DFT results

PBEsol run on intergranular diffusion of Ni along the Σ5 (310)[001] symmetrical tilt boundary in fcc Rh (remark: the same calculation in r2SCAN missed its lab check) finished: E_seg relative to the most stable bulk Rh site (negative = bound) = -0.22 eV